Calculations on an O atom (bonded to 1 In, 2 Ga and 1 Zn; 2.86 Å from the defect) at interstitial H (charge -1; as a hydroxyl; nearest metals Ga at 2.3 Å, In at 2.8 Å, In at 2.8 Å, In at 2.9 Å and Ga at 2.9 Å) in amorphous multicomponent oxide with In, Ga and Zn cations in a mole ratio of 2:3:1 with r²SCAN (remark: such values missed their lab check; a learned potential made the glass; metals trap two of the electrons, and in HSE06 such forms are almost never as stable as charge +1; includes a lasting rearrangement of the glass) yield a ¹⁷O C_Q of 2.82 MHz and an asymmetry parameter η of the electric field gradient tensor of 0.35. Calculations on magnesium at the boron position next to carbon at the nitrogen position (Mg_B–C_N) in c-BN (charge +1, spin 1/2, about C1 symmetry, nucleus: B with 4 N at 1.52 to 1.58 Å, 1.52 Å from the atom with the most spin) with DD-PBE0 on HSE06 geometries (remark: probably depends on the cell's size) yield an isotropic component of the boron-11 hyperfine interaction of -15.2 MHz, a b(¹¹B) (A∥ = a + 2b) of 1.25 MHz, a nuclear quadrupole coupling constant of ¹¹B of 0.37 MHz and a Voronoi atomic spin population ρ of -0.006 electrons. Calculations on gaseous MgPhCl (name: chloro(phenyl)magnesium) with binary-encounter-Bethe (BEB) theory on G0W0 levels//ωB97X-D3(BJ) (remark: this method missed its lab check) yield a σ_max (total electron-impact ionization) of 20.6 Å². Calculations on an O atom (bonded to H and C; donating an H bond to O) of intact adsorbed acetic acid on bare non-crystalline Al₂O₃ (adsorbed at an areal density of 0.90/nm²) with r2SCAN on r2SCAN+rVV10 geometries (remark: one small patch, and a learned potential made the glass; at best metastable, as a reacted form is lower) yield a Bader effective charge of oxygen in the ground state of -1.23 e, a final-state Bader charge of O, including the core-hole charge of -0.71 e and an increase in the adsorbate's Bader electron population with the core hole (an overestimate of the charge transfer) of 0.16. With r2SCAN+rVV10, we obtain for the reaction H* + H* → H2(g) (recombinative desorption) at two top atoms that face each other across a trough (Ga-H and As-H) on otherwise clean GaAs(110) surface (1.35 nm² slab cell) (remark: this method missed its lab check on barriers) an activation energy E_a of 0.66 eV and a reverse barrier from the adsorbed products of 0.95 eV. Calculations on ZrO₂ (space group P2₁/c) (baddeleyite structure, a < b < c, β = 99°, (110)[001] shear, all other stress components relaxed) with r²SCAN yield a change in volume when sheared to 1.4% strain of -0.1 %, a change in volume when sheared to 3.5% strain of -0.3 %, a change in volume when sheared to 7% strain of -0.5 %, a change in volume when sheared to 8.8% strain of -0.6 %, a change in volume when sheared to 10.5% strain of -0.7 % and a change in volume when sheared to 12.2% strain of -0.8 %. Calculations on ZnO (P63mc) with Mn on 1.39% of the Zn sites (5.9×10²⁰ cm⁻³) (periodic array of neutral dopants, at the undoped r2SCAN lattice, no spin-orbit coupling) with r²SCAN (remark: not checked against measurements) yield a ΔE on doping, lowest split VBM level (majority spin) of -0.036 eV, a spectral weight carried by the lowest level split from the top of the valence band, for majority spin of 86 %, a ΔE on doping, 2nd-lowest split VBM level (majority spin) of 0.830 eV and a 2nd-lowest E_v sublevel spectral weight (majority spin) of 9 %. With r²SCAN, we obtain for an In atom (bonded to 4 O and 1 H; to 5 O without the defect; 2.13 Å from the defect) at an O vacancy holding one H (charge +1; as H on metal; the missing O was bonded to 2 In and 1 Zn; nearest metals In at 2.0 Å, Zn at 2.1 Å, In at 2.1 Å, Zn at 2.9 Å and Ga at 3.6 Å) in amorphous multicomponent oxide with In, Ga and Zn cations in a mole ratio of 2:1:2 (remark: not checked against measurements; a learned potential made the glass; without the cell's charged background, about 0.2 eV higher per unit of positive charge; with the core hole its sign may differ) an In 1s XPS binding energy shift (initial-state approximation) referenced to the mean of all In sites in the defect-free film of 0.05 eV and a defect-induced initial-state shift in the In 1s binding energy of the same atom of 0.77 eV. With r2SCAN+rVV10, we obtain for a gain peak (mostly the C-C stretch of CH3 bonded to C; the lower in wavenumber of 2 such) in the infrared difference spectrum (after less before, reacting groups only, field normal to the surface, 20 cm-1 line width) of the step O-H* + Hf(NEtMe)4 → O-Hf(NEtMe)3* + HNEtMe on (101) surface of α-cristobalite SiO₂ with 4.9 Q³ silanols/nm² (lateral cell size 1.6 nm²) (remark: not checked against measurements; the product may have lower forms) an infrared intensity per cell of a single line as high as the gain peak of 60 km/mol. Calculations on the aqueous cleavage of the Si-Si bond of SiH(OH)-Si on an edge of a ten-atom silicon cage capped with H, as on a (100) face (a cluster model of silicon), by F⁻ with NH₄⁺ (3 extra explicit H2O, [preassociated etchant] = 1 M, associative mechanism) with r2SCAN-D4/SMD//B3LYP-D4 (remark: this method missed its lab check; the change with temperature is unreliable; B3LYP-D4 and ωB97M-V disagree, so the saddle may be misplaced) yield a log10 of the pseudo-first-order Eyring rate constant per bond in s⁻¹ at 80 °C and 1 mol/L preassociated etchant of 4.0. Calculations on the band of the Hf-Cl stretch of Cl bonded to Hf (mixed with the antisymmetric Hf-O stretch of OH bonded to two Hf; 2 modes per cell) at the reacting site before the step O-HfCl3* + H2O → O-HfCl2(OH)* + HCl (earlier: HfCl4 binds at O-H and loses Cl as HCl) on amorphous HfO2 with 6.7 OH per nm² (1.2 nm² cell) with r2SCAN+rVV10 (remark: one small patch, and a learned potential made the glass; less sure, as it couples to atoms that were held) yield a contrib. of named motion to band of 46 %. With PBEsol on r2SCAN geometries, we obtain for molybdenum diffusion via vacancies in TiSi (space group Pnma) (Ti-site substitution plus Ti vacancy, b < c < a cell convention) (remark: not checked against measurements) a solute–vacancy binding energy (positive = attractive) of 0.26 eV. Calculations on the polar Pca2₁ phase of ZrO₂ with 6.25 cat.% Eu and compensating vacancies on 1.56% of O sites (no applied stress, Zr₃₀Eu₂O₆₃ quasirandom supercell (one configuration), homogeneous reversal via polar-spacer layer interchange) with r2SCAN+rVV10 (remark: 4f levels left out) yield a transition-state volume per cation of 34.37 Å³ and a calculated E_gap (at the transition state) of 4.36 eV. Calculations on initially bare GaN(101̄0) after substitution of 2.0 N per nm², each by 3 F (lateral cell area of 0.99 nm²) with HSE06//r2SCAN+rVV10 yield an E_VBM − E_vac for the upper half of the slab of -8.90 eV and a local LUMO energy in the slab's upper half (vacuum level as zero) of -5.02 eV. With r²SCAN, we obtain for an O atom (bonded to 3 In and 1 Zn; 3.89 Å from the defect) at an O vacancy with one H 2.9 Å away (charge -1; as H on metal; the missing O was bonded to 2 In, 1 Ga and 1 Zn; the metals nearest to the vacant site are Ga at 1.6 Å, In at 1.9 Å, Zn at 2.3 Å, In at 2.3 Å and Zn at 3.0 Å) in amorphous multicomponent oxide with In, Ga and Zn cations in a mole ratio of 2:1:1 (remark: not checked against measurements; a learned potential made the glass; it may ionize in a larger cell; metals trap two of the electrons, and in HSE06 such forms are almost never as stable as charge +1; without the cell's charged background, about 0.2 eV higher per unit of positive charge; with the core hole its sign may differ) an O 1s XPS binding energy shift (initial-state approximation) referenced to the mean of all O sites in the defect-free film of -0.19 eV and a defect-induced initial-state shift in the O 1s binding energy of the same atom of 0.00 eV. Calculations on the recoil ejection of Cu from the surface of clean Cu₂O(111) surface (PKA: Cu with 1 Cu–O bond to the surface, depth from topmost atom: 1.23 Å, E_PKA = 4.418 eV, direction: outward normal, cell: 1.24 nm², temperature: 0 K, one trajectory) with r2SCAN molecular dynamics (remark: may be off, as the trajectory didn't conserve energy well) yield a local magnetic moment in the atomic spheres of the Cu at 15.23 fs of 0.00 μ_B, a local magnetic moment in the atomic spheres of the Cu at 31.24 fs of 0.00 μ_B, a local magnetic moment in the atomic spheres of the Cu at 45.57 fs of 0.00 μ_B, a local magnetic moment in the atomic spheres of the Cu at 63.57 fs of 0.00 μ_B, a local magnetic moment in the atomic spheres of the Cu at 84.57 fs of 0.00 μ_B and a local magnetic moment in the atomic spheres of the Cu at 108.57 fs of 0.00 μ_B. With PBEsol on r2SCAN geometries, we obtain for the recoil ejection of RuH from the surface of Ru(0001), with a full layer of H in fcc hollows (RuH kicked as a unit along the outward surface normal, shared ligands included, bound by 9 Ru-Ru, 2 Ru-H and 2 H-Ru bonds, Ru 1.04 Å below the topmost atom, 1.01 nm² supercell, T = 0 K) (remark: the same calculation in r2SCAN missed its lab check on differences between elements' cohesive energies) an energy required to fully detach neutral RuH without re-optimisation of either fragment of 10.28 eV. With optB88-vdW//rev-vdW-DF2, we obtain for the surface reaction SiH₄* → SiH₃* + H* over PtSi(011), Si-terminated, axes b < a < c, with a preadsorbed F density of 10.1 per nm² (simulation cell of 1.58 nm² in the surface plane) (remark: the same calculation in rev-vdW-DF2 missed its lab check on clean surfaces' barriers; the layer has a lower arrangement that the search missed; the surface itself rearranges; counts from the reactant's rearranged layer; the top may be too high, as its layer is in a higher form than the reactant's; may include a further rebuilding of the surface; the barrier may be too low, as DFT didn't follow the whole path) a transition-state energy relative to the gas-phase reactant of 0.79 eV. Calculations on K on Si's site in TiSi2 (space group Cmcm) (the lowest of the inequivalent sites) with optB86b-vdW on r2SCAN geometries (remark: not checked against measurements) yield a defect formation energy of dissolved K, chemical potentials fixed by bulk K and bulk Si of 5.06 eV. Calculations on an ordered monolayer of the thiol C11H22S (R-SH → RS* + H*, R = undec-10-enyl, H* on a surface anion) on clean AlN(101̄0) surface (3.24 molecules per square nanometre, with 1 in the computational cell) with rev-vdW-DF2 (remark: this kind of calculation missed its lab check) yield a ML thickness (top atom of uncoated substrate to top atom of film, leaving out H) of 10.1 Å. Calculations on an ordered monolayer of the phosphonic acid C8H19O3P (R-PO(OH)2 → RPO3H* + ½ H2, R = octyl) on clean RuAl(110) surface with optB88-vdW on rev-vdW-DF2 geometries (remark: this kind of calculation missed its lab check; r2SCAN+rVV10's magnetism here may be an artefact) yield a grafting density that minimizes the energy per molecule (candidates 3.19 and 3.99) of 3.19 molecules/nm². With r2SCAN+rVV10, we obtain for a free-standing (001) film of 6 cation layers cut from monoclinic (P21/c) Hf0.5Zr0.5O2 (Hf and Zr in alternate planes, 2×1 cell, bare, doped with 1 Ba for Hf and 1 O vacancy per 53 Å² cell, dopants in the outermost cation layer at the face with the lower vacuum level before doping) (remark: this method missed its lab check; includes a lasting rearrangement of the host) a segregation energy of Ba from the film's middle, negative if favorable of -3.324 eV per Ba. With r2SCAN on HSE06 geometries, we obtain for an oxygen vacancy next to zirconium at the yttrium position (V_O–Zr_Y) in cubic Y₂O₃ (space group Ia3̄) (charge 0, spin 1/2, on the Y site with 6 O at a mean 2.28 Å, about C1 symmetry, nucleus: Y with 5 O at 2.26 to 2.32 Å, 3.75 Å from the atom with the most spin) (remark: the isotropic part lacks core polarization) an isotropic HFCC of ⁸⁹Y of -71.2 MHz and an anisotropic ⁸⁹Y hyperfine parameter b (A∥ = a + 2b) of -4.28 MHz. With HSE06 on r2SCAN+rVV10 geometries, we obtain for MoS₂, 6 layers, stacked AbA BcB CaC BcB CaC BcB (stacking written from the bottom layer up, anion sites capitalized) (remark: not checked against measurements) a fraction of the VBM probability density in layer 6 from the bottom of 4 %, a conduction band minimum at K relative to the top vacuum level of -4.265 eV, a layer 1 contribution to the CBM (layers counted from the bottom) of 100 %, a layer 2 contribution to the CBM (layers counted from the bottom) of 0.00 %, a layer 3 contribution to the CBM (layers counted from the bottom) of 0.00 % and a layer 4 contribution to the CBM (layers counted from the bottom) of 0.00 %.